Calculations on the reaction [C6H13S]* + Mo(CO)6 → [C6H13S]Mo(CO)5* + CO at a full inhibitor layer of hexanethiol (bound by HexSH → C6H13S* + ½ H2; 6.1 per nm²) on bare W(110) (1.48 nm² cell) with rev-vdW-DF2//r2SCAN+rVV10 (remark: not checked against measurements; a higher saddle may lie on the way; from a constrained structure, not a true saddle; the top may be a constrained point on the way into the layer) yield a transition-state energy (relative to the separated reactants) of 2.64 eV.
With ωB97M-V//r2SCAN+rVV10, we obtain for the reaction Ru(EtCp)2 → Ru(EtCp)* + EtCp* (Ru(EtCp)2 = bis(ethylcyclopentadienyl)ruthenium) on a-HfO$_{2}$ slab with 6.7 surface OH per nm² (A = 1.19 nm² per cell) (remark: r2SCAN+rVV10 missed its lab check on barriers; one patch of a glass that a learned potential made; the saddle may be that of another motion) a transition-state energy (relative to the separated reactants) of 1.70 eV.
Calculations on the reaction [CH3O3S]* + MoO2Cl2 → Cl* + [CH3O3S]MoO2Cl at a full inhibitor layer of methanesulfonic acid (bound by MeSO3H + OH* → CH3SO3* + H2O; 3.6 per nm²) on a-Al$_{2}$O$_{3}$ slab with 7.2 surface OH per nm² (A = 1.11 nm² per cell) with optB88-vdW//r2SCAN+rVV10 (remark: not checked against measurements; from a constrained structure, not a true saddle; one patch of a glass that a learned potential made; the slab has a lower form; the true top may be higher) yield a transition-state energy (relative to the separated reactants) of -0.01 eV and an activation barrier (from the adsorbed state) of 0.92 eV.
With RPBE//r2SCAN+rVV10, we obtain for the etch step (*O)3Si(OH) + HF(g) → (*O)2SiF(OH) + *OH (HF breaking the Si-O back bond) on a-SiO$_{2}$ slab carrying 1.4 free OH per nm² of surface (Si site, reactant r(Si-O) = 1.62, 1.64, 1.64, 1.66 Å, rupture of the 1.64 Å bond, A$_{cell}$ = 1.45 nm²) (remark: r2SCAN+rVV10 missed its lab check on barriers; one patch of a glass that a learned potential made; one site of one small amorphous model; the surface is metastable, as it has a lower form) a transition-state energy (relative to the separated reactants) of 1.10 eV and a reverse barrier of 0.80 eV.
With rev-vdW-DF2//r2SCAN+rVV10, we obtain for the reaction TiCl4 → TiCl3* + Cl* at a full inhibitor layer of acetic acid (bound by AcOH → C2H3O2* + ½ H2; 7.6 per nm²) on Ru(0001) (clean surface) (A = 1.57 nm² per cell) (remark: not checked against measurements; the inhibitors move aside, over an unknown barrier) a transition-state energy (relative to the separated reactants) of 1.75 eV, a shift of the transition-state energy by the inhibitor (inhibited less uninhibited surface, each at its best site) of 4.52 eV and a reaction energy (from the separated reactants to the adsorbed products) of 0.79 eV.
Calculations on the reaction O-[C3H9Si]* + MoO2Cl2 → O-MoOCl2(O[C3H9Si])* at a full inhibitor layer of (dimethylamino)trimethylsilane (bound by SiMe3(NMe2) + H* → SiC3H9* + C2H7N; 2.0 per nm²) on β-Si$_{3}$N$_{4}$(0001) surface with OH and NH densities of 6.0 and 6.0 nm⁻², respectively (A = 1.50 nm² per cell) with optB88-vdW//r2SCAN+rVV10 (remark: not checked against measurements; the slab has a lower form) yield a transition-state energy (relative to the separated reactants) of 1.73 eV, an activation barrier (from the adsorbed state) of 2.20 eV and a reaction energy (from the separated reactants to the adsorbed products) of -0.35 eV.
With rev-vdW-DF2 on r2SCAN+rVV10 geometries, we obtain for the reaction Si-H + NH3 → Si-NH2 + H2 of one molecule with one Si-H bond in amorphous hydrogenated silicon nitride (SiN:H) with 20 atomic percent hydrogen (simulation cell Si$_{44}$N$_{62}$H$_{26}$) (cleavage of one 1.48 Å bond chosen for a low-lying transition state, the Si under attack having one H neighbor at 1.48 Å and three N at 1.72, 1.73 and 1.75 Å, the leaving H bonded to 1 Si) (remark: barely checked against measurements; the glass is a bond-switching model; probably about 0.2 eV too low, to judge by coupled cluster on molecules; the highest of 2 saddles) a transition-state energy (relative to the free gas and the empty glass) of 0.88 eV and an activation barrier (from the molecule's lowest state beside the bond) of 0.64 eV.
With rev-vdW-DF2//r2SCAN+rVV10, we obtain for the reaction Ta(NMe2)5 → Ta(NMe2)4* + NMe2* (Ta(NMe2)5 = pentakis(dimethylamido)tantalum) at a full inhibitor layer of butanethiol (bound by BuSH → C4H9S* + ½ H2; 6.1 per nm²) on Cu(111) (clean surface) (A = 1.48 nm² per cell) (remark: not checked against measurements; a higher saddle may lie on the way; a surface atom is drawn up, over an unknown barrier; from a constrained structure, not a true saddle) a transition-state energy (relative to the separated reactants) of 2.67 eV, an activation barrier (from the adsorbed state) of 3.14 eV and a shift of the transition-state energy by the inhibitor (inhibited less uninhibited surface, each at its best site) of 2.30 eV.
With optB88-vdW//r2SCAN+rVV10, we obtain for the reaction HfCl4 → HfCl3* + Cl* at a full inhibitor layer of 3-hexyne (bound by hexyne → C6H9* + ½ H2; 3.3 per nm²), less one molecule per cell, on Mo(110) (clean surface) (A = 1.54 nm² per cell) (remark: not checked against measurements; the top may be a constrained point on the way into the layer) a transition-state energy (relative to the separated reactants) of -0.23 eV and a shift of the transition-state energy by the inhibitor (inhibited less uninhibited surface, each at its best site) of 2.53 eV.